crystal & space group & functional & result \\
\hline
SrLa2Zn6 & P6/mmm & r2SCAN & ħω_p 3.49 eV; Fermi-surface rms average of v_F 3.50 ×10⁵ m/s; ρλ 16.2 ×10⁻¹⁶ Ω m²; minimum plasma energy ħω_p 3.04 eV; largest principal plasma frequency 4.23 eV; product of bulk resistivity and mean free path (ρ_0λ) along the optimal axis 11.1 ×10⁻¹⁶ Ω m² \\
NdNi2In & Pmma & r2SCAN & bulk modulus K 91 GPa \\
Ti4CuZn5 & P4/mmm & r2SCAN & CIE L* 76; color coordinate a* 2; CIELAB b* -1; metric chroma C*_ab 3 \\
GdNi2P2 & I4/mmm & r2SCAN & volume-specific absorption cross-section σ_abs/V of a small sphere in H₂O (400–700 nm) 17 μm²/μm³; volume-specific absorption cross-section σ_abs/V of a small sphere in H₂O (700–1350 nm) 6.1 μm²/μm³ \\